3C-silicon carbide (space group F4̄3m), La substituting for Si, neutral, 1 unpaired electron
functional: HSE06 (partly with r²SCAN force constants) + T-matrix and Boltzmann transport
remark: the same calculation in r2SCAN missed its lab check; leaves out scattering by the defect's spin or reorientation; may not be converged in the phonon mesh; from a small supercell, whose images affect the defect strongly
lattice thermal conductivity at 300 K (1e17 defects/cm³): 536 W/(m K)
lattice thermal conductivity at 300 K (1e18 defects/cm³): 507 W/(m K)
lattice thermal conductivity at 300 K (1e19 defects/cm³): 378 W/(m K)
lattice thermal conductivity at 300 K (1e20 defects/cm³): 157 W/(m K)